Calculated properties

hybrid DFT (HSE06) run on single oxygen vacancy near the interface between (100)-oriented orthorhombic Hf0.5Zr0.5O2 and the amorphous Al2O3 beneath it, distance to interface 1 = 0.0 Å, in a-Al2O3, nearest neighbors 2 × Al, 1 × Hf, 1 × Zr (remark: one site in one model; this method missed its lab check) finished: Fermi contact coupling of 91Zr at the atom carrying the most spin, charge state -1 = 60.9 MHz
hybrid DFT (HSE06) run on interstitial H near the interface of amorphous ZrO2 on amorphous SiO2, 4.6 Å into the amorphous ZrO2 from interface 1, bonded to 1 O at charge +1, bonded to 3 Zr at charge -1 (remark: one site in one model; the H stays a proton, with its electrons on the stack's own atoms; this method missed its lab check) finished: Fermi contact coupling of 91Zr at the atom carrying the most spin, charge state 0 = 49.1 MHz